Computed values

Si(100)-(2×1)-H with singly H-terminated dimer atoms, reaction Si-H* + SiHCl3 → Si-SiHCl2* + HCl (ligand exchange on a hydrogen-ended surface), cell cross-section 1.18 nm² parallel to the surface | transition-state theory on r²SCAN+rVV10 (remark: not checked against measurements) | log10 of the number of barrier crossings per second per free site from the gas at 1 Torr, 100 °C: -20.6 | log10 of the number of barrier crossings per second per free site from the gas at 1 Torr, 200 °C: -15.9 | log10 of the number of barrier crossings per second per free site from the gas at 1 Torr, 300 °C: -12.8 | log10 of the number of barrier crossings per second per free site from the gas at 1 Torr, 400 °C: -10.5 | log k (base 10, s⁻¹) referenced to the adsorbed state, T = 100 °C: -12.5 | log k (base 10, s⁻¹) referenced to the adsorbed state, T = 200 °C: -7.2